{"formula": "SrLaFeRuO6", "sg": "Pc", "xc": "r²SCAN+U and HSE06", "remark": "signs depend on the cell's orientation", "piezoelectric coefficient e31 [C/m²]": 0.08, "piezoelectric coefficient e32 [C/m²]": -0.03, "piezoelectric coefficient e33 [C/m²]": -0.05, "piezoelectric coefficient e35 [C/m²]": -0.14}